Calculated properties

Calculations on CaNiO3 (I4/mcm) with r2SCAN+U yield a magnetic moment on the nickel atom of 0.99 Bohr magnetons.

With DFT (r2SCAN), we obtain for Zr4Si3Sb5 (#115) a volume-specific absorption cross-section σ_abs/V of a small sphere in H₂O (400–700 nm) of 9.2 μm²/μm³ and a volume-specific absorption cross-section σ_abs/V of a small sphere in H₂O (700–1350 nm) of 4.6 μm²/μm³.